Computed values

r²SCAN run on Y₄OS₃ (Cmmm) finished: electron-phonon mass enhancement parameter λ = 0.653, electronic mean free path at T = 300 K = 3.311 nm
r²SCAN run on InAlWO₆ (P3̄1c), +3% isotropic strain within the (0001) plane finished: calculated band gap = 2.82 eV
optB88-vdW run on MgRhZnGa (F4̄3m) finished: density of electronic states g(E) within roughly 0.2 eV on either side of the Fermi level = 0.397 states/eV per atom, mean Fermi speed = 7.967 10⁵ m/s
PET-OMAD-S (machine-learned potential) run on Mg4ZnS3Se2 (R3m) finished: mean atomic volume = 23.2 A^3/atom
r²SCAN run on α-HgS (remark: doubtful) finished: directionally averaged lattice thermal conductivity κL at 300 K = 0.937 W/(m·K), lattice thermal conductivity perpendicular to the c axis at 300 K = 0.754 W/(m·K), κph ∥ c at 300 K = 1.303 W/(m·K), mean phonon thermal conductivity κph at 300 K, excluding phonon-isotope scattering = 0.944 W/(m·K)
WC run on SrMn₂Bi₂ (P3̄m1) (remark: not the ground state) finished: net magnetic moment μ = 1.88 μB per atom
LDA run on NbAl₂Mn₃ (P4/mmm), at the lattice parameters of HfAl₂Mn₃ (remark: doubtful: it relaxed to a cell whose proportions differ from the given one's by over 8%) finished: net magnetic moment μ = 0.60 μB per atom
HSE06+D3(BJ) run on CuAlSe₂ (P4₂/m) finished: calculated band gap = 3.38 eV; vs experiment: CuAlSe2 (chalcopyrite, I-42d): band gap 2.67 eV (298 K)